Formula; Theory; Remark; 0 K thermochemical limit for the reaction [eV]
gas-phase dissociative electron attachment e⁻ + SiHMe3 → SiMe3 + H⁻; B2GP-PLYP-D3(BJ)//ωB97X-D3(BJ); not checked against measurements; 3.41